| Crystal | Symmetry | System | Method | Result | measured |
|---|---|---|---|---|---|
| stannite CoCu$_{2}$S$_{4}$Si | - | - | r2SCAN meta-GGA | magnetization M 0.00 μ_B/atom | - |
| half-Heusler HfPdSn | - | - | DFT (PBE) | mass density 10.39 g/cm³; energy above the lowest-energy combination of other phases -127 meV/atom; cohesive energy of the solid 5.13 eV per atom | - |
| SrCm$_{2}$HfO$_{6}$ | P2$_{1}$, No. 4 | - | HSE06 hybrid DFT | calculated VBM–CBM gap 5.02 eV | - |
| O$_{6}$Os$_{2}$Sc | P2$_{1}$/m, No. 11 | - | r2SCAN meta-GGA | average volume per atom 10.7 Å³/atom | - |
| CsCuTe$_{3}$Zn$_{2}$ | P4$_{2}$/mmc, No. 131 | - | HSE06 hybrid DFT | calculated VBM–CBM gap 1.21 eV | - |
| LaRh$_{12}$Sr$_{4}$ | I$\bar{4}$m2, No. 119 | - | r2SCAN meta-GGA | maximum local moment m$_{max}$ 0.30 Bohr magnetons; saturation magnetic polarisation J$_{s}$ 0.07 T; magnitude of the spin polarization at the Fermi level 5 %; energy of the lowest non-ferromagnetic order relative to the ferromagnetic state 1 meV per magnetic atom | - |
| EuO | Fm-3m | - | r2SCAN meta-GGA | maximum local moment m$_{max}$ 6.65 Bohr magnetons; saturation magnetic polarisation J$_{s}$ 2.53 T; magnitude of the spin polarization at the Fermi level 84 %; energy of the lowest non-ferromagnetic order relative to the ferromagnetic state 22 meV per magnetic atom | ordered moment = 6.9 μB (rock salt, for Eu), saturation magnetisation = 2.425 T (0 K) |
| Mg5Ni3Sb | P2 | no spin | r2SCAN meta-GGA | calculated VBM–CBM gap 0.00 eV | - |